Calculated properties

r2SCAN+rVV10 predicts that SrCO3(100) (Pnma)/Si(111) (Fd-3m) has a closest atomic contact across the interface of 1.79 Å.
r2SCAN+rVV10 gives Ni2Si(001) (Pnma)/TeO3(10-11) (R-3c) a closest atomic contact across the interface of 1.61 Å and an interfacial dipole of -0.674 eV.
r2SCAN+rVV10 gives Fm-3m DyH2(110) on Ibam Ba2ZnBi2(011) a closest atomic contact across the interface of 2.45 Å and an interfacial dipole of -1.31 eV.
r2SCAN+rVV10 predicts that Al(111) (Fm-3m)/La2SiO5(100) (P2_1/c) has a closest atomic contact across the interface of 1.83 Å and an interfacial dipole of 2.32 eV.